First-principles data

Task: estimate the r²SCAN + transition-state theory with r²SCAN vibrations result for orthorhombic zirconium monosilicide in No. 63 (0.2 atomic percent excess zirconium) (remark: this method missed its lab check on diffusion in compounds; a lower path may exist).
Answer: Arrhenius activation energy at 300 °C of the net-transport (not tracer) diffusivity of Si (along b) 4.47 eV, log10 of the net-transport (not tracer) diffusivity of Si in cm²/s at 100 °C (along b) -62.4, log10 of the net-transport (not tracer) diffusivity of Si in cm²/s at 300 °C (along b) -41.3, log10 of the net-transport (not tracer) diffusivity of Si in cm²/s at 400 °C (along b) -35.4, prefactor of the net-transport (not tracer) diffusivity of Si (along b) 0.01 cm²/s and activation volume of the net-transport (not tracer) diffusivity of Si (along b) 0.78 atomic volumes

Task: estimate the r²SCAN + transition-state theory with r²SCAN vibrations result for orthorhombic hafnium monosilicide in No. 62 (0.2 atomic percent excess hafnium) (remark: this method missed its lab check on diffusion in compounds; a lower path may exist).
Answer: Arrhenius activation energy at 300 °C of the net-transport (not tracer) diffusivity of Si (along a) 3.56 eV, log10 of the net-transport (not tracer) diffusivity of Si in cm²/s at 100 °C (along a) -50.8, log10 of the net-transport (not tracer) diffusivity of Si in cm²/s at 300 °C (along a) -34.0, log10 of the net-transport (not tracer) diffusivity of Si in cm²/s at 400 °C (along a) -29.3, prefactor of the net-transport (not tracer) diffusivity of Si (along a) 0.002 cm²/s and activation volume of the net-transport (not tracer) diffusivity of Si (along a) 0.68 atomic volumes

Task: estimate the RPBE + transition-state theory with r²SCAN vibrations result for orthorhombic titanium disilicide in No. 70 (off-stoichiometric, +0.2 at.% Ti, cell setting with c > b > a) (remark: the same calculation in r2SCAN missed its lab check on diffusion in compounds; leaves out a mechanism that could be faster; a lower path may exist).
Answer: Arrhenius activation energy at 300 °C of the net-transport (not tracer) diffusivity of Si (along a) 1.99 eV, log10 of the net-transport (not tracer) diffusivity of Si in cm²/s at 100 °C (along a) -28.7, log10 of the net-transport (not tracer) diffusivity of Si in cm²/s at 300 °C (along a) -19.3 and log10 of the net-transport (not tracer) diffusivity of Si in cm²/s at 400 °C (along a) -16.7